Simulation summary

| formula | symmetry | system | functional | remark | Seebeck coefficient at 900 K (doping 1e+18 per cm³) [μV/K] | Seebeck coefficient at 900 K (doping 1e+19 per cm³) [μV/K] | Seebeck coefficient at 900 K (doping 1e+20 per cm³) [μV/K] | Seebeck coefficient at 900 K (doping 1e+21 per cm³) [μV/K] |
|---|---|---|---|---|---|---|---|---|
| InSbTe3 | R3m | holes | r2SCAN + spin-orbit coupling | The undoped crystal's own electrons and holes change the coefficient by 10 μV/K or more up to 10¹⁹ per cm³ at 300 K, up to 10²⁰ at 600 K and up to 10²⁰ at 900 K, and the second set's often at heavier doping and lower temperature too. Those values, of which some even have their sign reversed, hang on the overlap, and on giving electrons and holes the same relaxation time. r2SCAN can close a real gap. HSE06 gives these bands a gap of 0.12 eV | -69 | -59 | 40 | 102 |